Calculated properties

- a-InGaZnO4, O atom (bonded to 3 In and 1 Zn at 2.07 to 2.27 Å), pristine, quenched model 8: r²SCAN (remark: such values missed their lab check; a learned potential made the glass) nuclear quadrupole coupling constant C_Q of ¹⁷O 4.19 MHz, quadrupolar asymmetry parameter η_Q 0.54